| formula | system | functional | remark | Hf 4f7/2 core ionization energy (relative to the vacuum level of the surface with no adsorbate, calibrated using one experimental peak) [eV] |
|---|---|---|---|---|
| fluorinated monoclinic HfO2(-111), with 18.3 F per nm² | surface Hf atom (bonded to 3 O and 4 F, and to N of the adsorbate; 1.8 Å below the adsorbate-free surface's top heavy atom) beside intact adsorbed NMe3, coverage 0.76 per nm² | r2SCAN ΔSCF on r2SCAN+rVV10 geometries | its lab check passed, but had no case like this; the surface is metastable, as it has a lower form; its calibration, in a metal, may not carry over; a bond of the surface opens; less sure for a transition metal in a compound | 24.87 |
| hydroxylated m-ZrO2(-111) at a bridging OH coverage of 4.5 nm⁻² | Hf atom (bonded to 4 Br, and to 2 O of the surface) of intact adsorbed HfBr4, coverage 0.75 per nm² | PBEsol ΔSCF on r2SCAN+rVV10 geometries | its lab check passed, but had no case like this; its calibration, in a metal, may not carry over; a bond of the surface opens; less sure for a transition metal in a compound | 21.18 |